Q: What does PBEsol ΔSCF on r²SCAN+rVV10 geometries give for a C atom (in C2H6Al; bonded to 3 H and Al, and to Zn of the surface) of the adsorbed product of the step AlMe3 → AlMe2* + Me* on bare wurtzite ZnO(10-10) (coverage 0.75 per nm²) (remark: not checked against measurements; the product may have lower forms)?
A: The C 1s binding energy shift relative to C bonded to 3 H and Al in gas-phase trimethylaluminum is -0.41 eV.